Simulation summary

Within SevenNet-0 (machine-learned potential), Sr6Ag3AlSn2 (#5) is found to have a V/N of 34.4 Å³/atom.

Within HSE06, SnHg3Se2Te2 (#42) is found to have a V/N of 27.0 Å³/atom.